Task: estimate the r²SCAN+SOC result for a neutral vacant Hf site (Va_Hf) in Au2ZrHfGe4 in P4mm, no. 99 (pure-element reservoirs, 32-atom supercell) (remark: doubtful: it includes the strain energy of another functional's geometry).
Answer: formation energy E_f 2.9 eV

Q: What does r²SCAN give for a neutral vacant Se site (Va_Se) (site 4 of 4) in a sheet of TaHf3Se8 (pure-element reservoirs, 36-atom supercell)?
A: The formation energy E_f is 3.0 eV.

Task: estimate the r²SCAN result for neutral Ni on the Al site (Ni_Al) in AlNiRh2 in P4/mmm, no. 123 (pure-element reservoirs, 32-atom supercell).
Answer: formation energy E_f 2.5 eV

Task: estimate the r²SCAN result for a neutral interstitial F atom (F_i) in Na3Ba3PBi2 in P31m, no. 157 (pure-element reservoirs, 27-atom supercell).
Answer: formation energy E_f -4.3 eV

Q: What does PBEsol give for a neutral Li interstitial in Ra2ZnTeO6 in Fm-3m (30-atom cell, from the pure elements)?
A: The formation energy E_f is 0.1 eV.

Task: estimate the r²SCAN+D3(BJ) result for a neutral Se-on-Te antisite (site 1 of 3) in Ga8Te3SeS4 in P1 (32-atom cell, from the pure elements).
Answer: formation energy E_f -0.6 eV

Task: estimate the r²SCAN+rVV10 result for neutral interstitial S (S_i) in iron indium sulfide (FeIn2S4) in I-42m, no. 121 (pure-element reservoirs, 35-atom supercell) (remark: doubtful: it includes the strain energy of another functional's geometry).
Answer: formation energy E_f 1.4 eV

Q: What does r²SCAN give for a neutral vacant Mg site (Va_Mg) (site 4 of 5) in InAgMg14 in P4/mmm, no. 123 (pure-element reservoirs, 32-atom supercell) (remark: doubtful)?
A: The formation energy E_f is 1.0 eV.